{"compound": "loss of one H atom from adsorbed CH3OH to the Ru(0001) surface, leaving CH3O* and H*", "method": "harmonic transition-state theory on RPBE//rev-vdW-DF2", "log10 k_fwd (s⁻¹) at 200 °C": 6.0, "log10 k_fwd (s⁻¹) at 300 °C": 7.2, "log10 k_fwd (s⁻¹) at 400 °C": 8.0, "log10(k_rev/s⁻¹) at 300 °C, per site at unit coverages": 2.9, "common logarithm of the reaction probability per molecule striking the surface from the gas at 300 °C": -8.3}
{"compound": "the reaction Mo(OH)* → Mo* + OH* on Mo(110)", "method": "harmonic transition-state theory on rev-vdW-DF2", "remark": "this method missed its lab check on barriers", "log10 k_fwd (s⁻¹) at 200 °C": 9.8, "log10 k_fwd (s⁻¹) at 300 °C": 10.3, "log10 k_fwd (s⁻¹) at 400 °C": 10.7, "log10(k_rev/s⁻¹) at 300 °C, per site at unit coverages": 7.2}